Computed values

Compound; System; Functional; Remark; Result
amorphous InGaZnO4 (cooled at 3 K/ps); "Ga atom (bonded to 4 O; 3.83 Å from the defect) at an O vacancy (charge +2; the missing O was bonded to 1 In and 2 Ga; nearest metals Ga at 2.2 Å, In at 2.5 Å, Ga at 2.7 Å, Ga at 3.2 Å and In at 3.7 Å)"; r2SCAN; "not checked against measurements; a learned potential made the glass; includes a lasting rearrangement of the glass; without the cell's charged background, about 0.2 eV higher per unit of positive charge; with the core hole its sign may differ"; "initial-state Ga 1s binding-energy shift (relative to its element's mean in the defect-free film) -0.20 eV; initial-state Ga 1s binding-energy shift (relative to the same atom without the defect) -0.13 eV"
SiOCH model surface of methylated a-SiO2 (2.8 Si-CH3/nm², 1.4 OH/nm²); "reaction ethanedithiol → C2H5S2* + H* (by S-H scission, opening one of the surface's Si-O bonds; ethanedithiol = 1,2-ethanedithiol), 1.45 nm² cell, gas at 10 Pa"; transition-state theory on optB88-vdW//r2SCAN+rVV10; "r2SCAN+rVV10 missed its lab check on sticking probabilities; one patch of a glass that a learned potential made; the product can fall back, so it assumes a further step that takes 1 s; the slab may have a lower form"; "log10 of the net rate per site in s⁻¹, ignoring competing reactions (150 °C) -10.2; log10 of the net rate per site in s⁻¹, ignoring competing reactions (250 °C) -10.9; log10 of the net rate per site in s⁻¹, ignoring competing reactions (350 °C) -11.3; log10 of the net rate per site in s⁻¹, ignoring competing reactions (450 °C) -11.5"